Formula & Space group & System & Functional & Result & measured \\
\hline
CuRh₂Zr & P4/mmm, tetragonal & - & r2SCAN & ρ 10.15 g/cc; decomposition energy (negative if stable) -32 meV per atom; atomization energy per atom 5.77 eV atom⁻¹; N(EF) 0.72 per eV per atom & - \\
Na₂MgC₂O₆ & R3̄, rhombohedral & - & r²SCAN+rVV10 & ρ 2.81 g/cc; decomposition energy (negative if stable) -9 meV per atom; atomization energy per atom 5.40 eV atom⁻¹ & density 2.734 g/cm³ (hexagonal, single crystal) \\
NiLaSb & P6₃/mmc, hexagonal & - & vdW-DF-cx & ρ 7.67 g/cc; decomposition energy (negative if stable) -27 meV per atom; N(EF) 0.35 per eV per atom & - \\
Ta₈Ti₇ScC₁₆ & P1̄, triclinic & - & r2SCAN & ρ 9.74 g/cc; decomposition energy (negative if stable) 15 meV per atom; atomization energy per atom 7.83 eV atom⁻¹; N(EF) 0.27 per eV per atom & - \\
TiGeSi & Cmcm & - & r2SCAN & ρ 5.42 g/cc; decomposition energy (negative if stable) 83 meV per atom; atomization energy per atom 4.86 eV atom⁻¹; N(EF) 0.28 per eV per atom & - \\
hydroxylborite (Mg₃BO₆H₃) & - & - & r2SCAN & ρ 2.75 g/cc; decomposition energy (negative if stable) 11 meV per atom; atomization energy per atom 5.00 eV atom⁻¹ & - \\
U₂Y₃O₁₀ & C2/m, monoclinic & - & r²SCAN+U & ρ 7.94 g/cc; decomposition energy (negative if stable) 11 meV per atom & - \\
Nb8BC7 & Fm-3m & no spin & r2SCAN & ρ 7.65 g/cc; atomization energy per atom 7.57 eV atom⁻¹; N(EF) 0.348 per eV per atom & - \\
MoLaN₂ & Pnma, orthorhombic & no spin & r2SCAN & ρ 7.82 g/cc; atomization energy per atom 5.88 eV atom⁻¹; N(EF) 0.071 per eV per atom & - \\
Au₅Cr & Cmmm, orthorhombic & - & r2SCAN & ρ 16.67 g/cc; decomposition energy (negative if stable) 10 meV per atom; atomization energy per atom 3.46 eV atom⁻¹; N(EF) 0.25 per eV per atom & - \\
Ni₃₁Si & I4/mmm, tetragonal & - & r2SCAN & ρ 9.12 g/cc; decomposition energy (negative if stable) 12 meV per atom; atomization energy per atom 4.70 eV atom⁻¹; N(EF) 1.24 per eV per atom & - \\
BeCu₃ & P4/mmm, tetragonal & - & r2SCAN & ρ 7.90 g/cc; decomposition energy (negative if stable) 11 meV per atom; atomization energy per atom 3.92 eV atom⁻¹; N(EF) 0.27 per eV per atom & - \\
Bi₃Pd₂Ca₃ & Cmcm, orthorhombic & - & r²SCAN+rVV10 & ρ 7.68 g/cc; decomposition energy (negative if stable) 24 meV per atom; atomization energy per atom 3.72 eV atom⁻¹; N(EF) 0.31 per eV per atom & - \\
CdPdNd & P6̄2m, hexagonal & - & r2SCAN & ρ 8.78 g/cc; decomposition energy (negative if stable) -15 meV per atom; N(EF) 0.69 per eV per atom & - \\
TbNbRu2 & P4/mmm & - & r2SCAN & ρ 10.69 g/cc; decomposition energy (negative if stable) -54 meV per atom; N(EF) 0.46 per eV per atom & - \\
ZnHfCl6 & P-31c & - & r²SCAN+rVV10 & ρ 3.86 g/cc; decomposition energy (negative if stable) 0 meV per atom; atomization energy per atom 3.92 eV atom⁻¹ & - \\
La₈Ir₈O₂₄C & P1, triclinic & no spin & r2SCAN & ρ 9.75 g/cc; atomization energy per atom 6.09 eV atom⁻¹ & - \\
Sb₁₇S₂₇ & P1, triclinic & - & r²SCAN+rVV10 & ρ 4.48 g/cc; decomposition energy (negative if stable) 71 meV per atom; atomization energy per atom 3.20 eV atom⁻¹; N(EF) 0.22 per eV per atom & - \\
IrPSe & P213 & - & r2SCAN & ρ 10.14 g/cc; decomposition energy (negative if stable) 18 meV per atom; atomization energy per atom 5.08 eV atom⁻¹ & density 10.3 g/cm³ (pyrite type, 298 K, ordered, X-ray density) \\
BaMoP₂O₈ & P1̄, triclinic & - & r²SCAN+U & ρ 4.12 g/cc; decomposition energy (negative if stable) -21 meV per atom & - \\
CaSr₂₆O₂₇ & Fm3̄m, cubic & - & r²SCAN0 & ρ 5.02 g/cc; decomposition energy (negative if stable) 4 meV per atom & - \\
ordered Mg₀.₇₅Zn₀.₂₅Te & I4̄2m, tetragonal & - & r2SCAN & ρ 4.14 g/cc; decomposition energy (negative if stable) 12 meV per atom; atomization energy per atom 2.88 eV atom⁻¹ & - \\
BaGeO₃ (barium germanate) & P6₃/mmc, hexagonal & - & r²SCAN+rVV10 & ρ 6.16 g/cc; decomposition energy (negative if stable) 65 meV per atom; atomization energy per atom 5.41 eV atom⁻¹ & BaGeO3 (hexagonal): density 4.73 g/cm³ \\
InLa₂Te & Cmcm, orthorhombic & - & r²SCAN+rVV10 & ρ 6.48 g/cc; decomposition energy (negative if stable) 9 meV per atom; atomization energy per atom 4.65 eV atom⁻¹; N(EF) 0.60 per eV per atom & - \\